At the r2SCAN-D4//ωB97X-D3(BJ) level, the SiBr3⁺ + I + 2e⁻ channel in electron ionization of gaseous SiBr3I (remark: not checked against measurements) shows a thermodynamic threshold (T = 0 K) of 10.53 eV.
According to r2SCAN-D4//ωB97X-D3(BJ), the gas-phase dissociative ionization e⁻ + CH2NMe2 → CH3N(CH)CH3⁺ + H + 2 e⁻ (parent molecule: dimethylaminomethyl radical) (remark: not checked against measurements) has a thermodynamic threshold (T = 0 K) of 10.42 eV.
According to r2SCAN-D4//ωB97X-D3(BJ), the gas-phase dissociative electron attachment e⁻ + SiH3(SMe) → SiH3 + SMe⁻ (remark: not checked against measurements) has a thermodynamic threshold (T = 0 K) of 1.68 eV.
According to ωB97M-V//ωB97X-D3(BJ), the gas-phase dissociative ionization e⁻ + AlCl(NEtMe) → Al(NEtMe) + Cl⁺ + 2 e⁻ (remark: not checked against measurements) has a thermodynamic threshold (T = 0 K) of 16.18 eV.
At the PBE0-D3(BJ)//ωB97X-D3(BJ) level, the gas-phase ion-pair formation e⁻ + TiMe3 → TiMe2⁺ + CH3⁻ + e⁻ (remark: not checked against measurements) shows a thermodynamic threshold (T = 0 K) of 9.42 eV.
At the CCSD(T)//ωB97X-D3(BJ) level, electron attachment to an isolated RhF(NH2) molecule with dissociation into neutral RhF and the NH2⁻ anion (remark: not checked against measurements; a ground state's spin is unsure) shows a thermodynamic threshold (T = 0 K) of 2.14 eV.
According to CCSD(T)//ωB97X-D3(BJ), the gas-phase ion-pair formation e⁻ + CH2NMe2 → CH3N(CH)CH3⁺ + H⁻ + e⁻ (parent molecule: dimethylaminomethyl radical) (remark: not checked against measurements) has a thermodynamic threshold (T = 0 K) of 9.71 eV.
At the ωB97M-V//ωB97X-D3(BJ) level, the gas-phase dissociative ionization e⁻ + Ni(CO)(PH3) → Ni(PH3) + CO⁺ + 2 e⁻ (remark: not checked against measurements) shows a thermodynamic threshold (T = 0 K) of 16.17 eV.